First-principles data

At the BEEF-vdW on rev-vdW-DF2 geometries level, an ordered monolayer of the thiol C10H5F17S (R-SH → RS* + H*, R = 1H,1H,2H,2H-perfluorodecyl, H* on a surface anion) on bare monoclinic ZrO2(-111) (3.38 molecules per nm², 3 per cell) (remark: not checked against measurements; protons moved, so the layer isn't quite the equation's product) shows a grafting energy per molecule from the vapour onto the ungrafted surface (favourable when negative) of -1.65 eV. According to optB88-vdW on rev-vdW-DF2 geometries, an ordered monolayer of the silanetriol C4H12O3Si (O-H* + R-Si(OH)3 → O-Si(OH)2R* + H2O, R = butyl) on α-cristobalite SiO₂(101) with 4.9 Q³ silanols per nm² (4.9 molecules per square nanometre, with 2 in the computational cell) (remark: not checked against measurements; the silanes aren't cross-linked) has a grafting energy per molecule from the vapour onto the ungrafted surface (favourable when negative) of -1.21 eV. According to rev-vdW-DF2, an ordered monolayer of the phosphonic acid C11H23O3P (R-PO(OH)2 → RPO3H* + H*, R = undec-10-enyl, H* on a surface anion) on unfunctionalized Cu₂O(111) (4.84 molecules per square nanometre, with 3 in the computational cell) (remark: not checked against measurements; a non-stoichiometric surface may be more stable; not every molecule is bonded to the surface; protons moved, so the layer isn't quite the equation's product; includes a rearrangement of the surface) has a grafting energy per molecule from the vapour onto the ungrafted surface (favourable when negative) of -2.72 eV and an energy change per unit area on reaction of the gas with the uncoated surface (negative if energy is released) of -13.2 eV/nm². According to r2SCAN+rVV10 on rev-vdW-DF2 geometries, an ordered monolayer of the phosphonic acid C18H39O3P (R-PO(OH)2 → RPO3H* + ½ H2, R = octadecyl) on bare Au(111) substrate (4.58 molecules per square nanometre, with 1 in the computational cell) (remark: not checked against measurements; without the herringbone reconstruction) has a grafting energy per molecule from the vapour onto the ungrafted surface (favourable when negative) of -2.09 eV and a substrate workfunction (WF) before SAM deposition of 5.25 eV. At the BEEF-vdW on rev-vdW-DF2 geometries level, an ordered monolayer of the phosphonic acid C11H23O3P (R-PO(OH)2 → RPO3H* + H*, R = undec-10-enyl, H* on a surface anion) on pristine m-HfO₂(1̄11) (4.58 molecules per square nanometre, with 2 in the computational cell) (remark: not checked against measurements; a proton has passed between the heads, so the equation gives their average form) shows a grafting energy per molecule from the vapour onto the ungrafted surface (favourable when negative) of -2.51 eV. According to r2SCAN+rVV10 on rev-vdW-DF2 geometries, an ordered monolayer of the sulfonic acid C12H26O3S (R-SO3H → RSO3* + ½ H2, R = dodecyl) on bare Cu(111) substrate (4.55 molecules per square nanometre, with 1 in the computational cell) (remark: not checked against measurements) has a grafting energy per molecule from the vapour onto the ungrafted surface (favourable when negative) of -2.23 eV and a substrate workfunction (WF) before SAM deposition of 4.96 eV. According to rev-vdW-DF2, an ordered monolayer of the carboxylic acid C13H10O2 (R-COOH → RCOO* + ½ H2, R = biphenyl-4-yl) on bare Mo(110) (4.77 molecules per nm², 2 per cell) (remark: not checked against measurements) has a grafting energy per molecule from the vapour onto the ungrafted surface (favourable when negative) of -2.79 eV, an energy change per unit area on reaction of the gas with the uncoated surface (negative if energy is released) of -13.3 eV/nm² and a substrate workfunction (WF) before SAM deposition of 4.83 eV. According to BEEF-vdW on rev-vdW-DF2 geometries, an ordered monolayer of the carboxylic acid C13H10O2 (R-COOH → RCOO* + H*, R = biphenyl-4-yl, H* on a surface anion) on pristine (101) face of TiO₂ in the anatase structure (2.58 molecules per square nanometre, with 1 in the computational cell) (remark: not checked against measurements) has a grafting energy per molecule from the vapour onto the ungrafted surface (favourable when negative) of -1.32 eV. According to BEEF-vdW on rev-vdW-DF2 geometries, an ordered monolayer of the thiol C6H5F9S (R-SH → RS* + H*, R = 1H,1H,2H,2H-perfluorohexyl, H* on a surface anion) on adsorbate-free α-Al₂O₃(0001) (3.41 molecules per square nanometre, with 2 in the computational cell) (remark: not checked against measurements) has a grafting energy per molecule from the vapour onto the ungrafted surface (favourable when negative) of -1.69 eV. At the rev-vdW-DF2 level, an ordered monolayer of the thiol C4H10S (R-SH → RS* + ½ H2, R = butyl) on bare Ni(111) substrate (4.81 molecules per square nanometre, with 1 in the computational cell) (remark: not checked against measurements) shows a grafting energy per molecule from the vapour onto the ungrafted surface (favourable when negative) of -1.94 eV, an energy change per unit area on reaction of the gas with the uncoated surface (negative if energy is released) of -9.3 eV/nm² and a substrate workfunction (WF) before SAM deposition of 5.37 eV. At the optB88-vdW on rev-vdW-DF2 geometries level, an ordered monolayer of the carboxylic acid C13H26O2 (R-COOH → RCOO* + ½ H2, R = dodecyl) on unfunctionalized TiN(100) (3.2 molecules per square nanometre, with 2 in the computational cell) (remark: not checked against measurements) shows a grafting energy per molecule from the vapour onto the ungrafted surface (favourable when negative) of -3.69 eV. According to r2SCAN+rVV10 on rev-vdW-DF2 geometries, an ordered monolayer of the thiol C12H26S (R-SH → RS* + H*, R = dodecyl, H* on a surface anion) on bare GaN(10-10) (4.06 molecules per nm², 2 per cell) (remark: not checked against measurements) has a grafting energy per molecule from the vapour onto the ungrafted surface (favourable when negative) of -3.88 eV.